Formula, Symmetry, Case, expt., Method, Remark, Electron-phonon coupling strength λ, Mean free path of electrons at room temperature [nm]
antiperovskite Sc3SnC, -, -, -, r2SCAN meta-GGA, -, 0.192, 7.955
AlPt2In, Cmcm, -, -, r2SCAN meta-GGA, -, 0.260, 16.42
NbVTa2, Fm-3m, -, -, r2SCAN meta-GGA, -, 1.258, 2.137
C6 Si4 Ta1 Ti1, #156, ε_biax = +1.2% in the (10-10) plane, -, DFT (PBEsol), doubtful, 0.541, 2.883
LaZnCu4, F-43m, on the lattice of LaAuCu4, -, r2SCAN meta-GGA, -, 0.495, 4.188
Al5 Nb3, #42, -, -, r2SCAN meta-GGA, doubtful, 1.344, 1.414
CoPdSi2, Pmc21, on the lattice of IrPdSi2, -, r2SCAN meta-GGA, -, 0.344, 6.739
Ba3Sr, Fm-3m, -, -, DFT (PBEsol), -, 0.287, 7.265
fcc Cu, -, +1.5% biaxial (110) strain at constant perpendicular cell length, unstrained Cu (Fm-3m): electron–phonon coupling constant = 0.08 (femtosecond pump-probe reflectivity), r2SCAN meta-GGA, -, 0.136, 37.73
Si2 W1 Zr1, #11, -, -, r2SCAN meta-GGA, -, 0.556, 5.890
V7Al, Cmmm, -, -, DFT (PBEsol), doubtful, 0.957, 1.400
Au1 Cu4 Zr1, #216, -, -, DFT (PBEsol), -, 0.545, 3.352
Mo3 Nb1 Ti2, #38, -, -, r2SCAN meta-GGA, -, 1.007, 2.645
B4 Mo1 Nb1 Ta2, #38, -, -, r2SCAN meta-GGA, -, 0.377, 8.880
Nb1 V1 W1 Zr1, #216, -, -, r2SCAN meta-GGA, -, 1.397, 1.646
Al1 Ta1, #11, -, -, DFT (PBEsol), -, 0.579, 6.639